Simulation summary

amorphous In-Ga oxide (In:Ga = 1:2), Ga atom (bonded to 4 O at 1.82 to 1.89 Å), defect-free, quenched sample 3
functional: LAK on r2SCAN geometries
remark: such values missed their lab check; a learned potential made the glass
quadrupole coupling C_Q of ⁷¹Ga: 20.3 MHz

amorphous gallium zinc oxide with an atomic Ga:Zn ratio of 2:1, Ga atom (with a share of the trapped electrons; neighbours O at 1.85, 1.86 and 1.93 Å; nearest metal Ga at 2.47 Å; 4.62 Å from the defect) at interstitial H (charge -1; as a hydroxyl; nearest metals Ga at 2.5 Å, Ga at 2.7 Å, Ga at 3.1 Å, Ga at 3.3 Å and Ga at 3.3 Å)
functional: HSE06 on r2SCAN geometries
remark: such values missed their lab check; a learned potential made the glass; metals trap two of the electrons; includes a lasting rearrangement of the glass
quadrupole coupling C_Q of ⁷¹Ga: 17.3 MHz
field-gradient asymmetry η: 0.47

amorphous Ga-Zn oxide (Ga:Zn = 5:1), Ga atom (bonded to 4 O; 2.73 Å from the defect) at interstitial H (charge -1; as a hydroxyl; nearest metals Ga at 2.4 Å, Zn at 2.5 Å, Zn at 2.5 Å, Ga at 2.6 Å and Ga at 2.7 Å)
functional: r2SCAN meta-GGA
remark: such values missed their lab check; a learned potential made the glass; metals trap two of the electrons; includes a lasting rearrangement of the glass
quadrupole coupling C_Q of ⁷¹Ga: 14.4 MHz
field-gradient asymmetry η: 0.16

a-Ga2O3, Ga atom (with a share of the trapped electrons; neighbours O at 1.87, 1.96 and 2.02 Å; nearest metal Ga at 2.53 Å; 5.79 Å from the defect) at interstitial H (charge -1; as a hydroxyl; nearest metals Ga at 2.5 Å, Ga at 2.5 Å, Ga at 2.7 Å, Ga at 2.9 Å and Ga at 3.1 Å)
functional: HSE06 on r2SCAN geometries
remark: such values missed their lab check; a learned potential made the glass; metals trap two of the electrons; the sign means little, as η is near 1
quadrupole coupling C_Q of ⁷¹Ga: -24.1 MHz
field-gradient asymmetry η: 1

amorphous indium gallium oxide with an atomic In:Ga ratio of 1:5, Ga atom (with a share of the trapped electrons; neighbours O at 1.85, 1.91 and 1.98 Å; nearest metal Ga at 2.44 Å; 4.99 Å from the defect) at interstitial H (charge -1; as a hydroxyl; nearest metals Ga at 2.6 Å, Ga at 2.6 Å, Ga at 2.7 Å, Ga at 2.8 Å and Ga at 3.0 Å)
functional: HSE06 on r2SCAN geometries
remark: such values missed their lab check; a learned potential made the glass; metals trap two of the electrons, and in HSE06 such forms are almost never as stable as charge +1; includes a lasting rearrangement of the glass
quadrupole coupling C_Q of ⁷¹Ga: -31.8 MHz
field-gradient asymmetry η: 0.65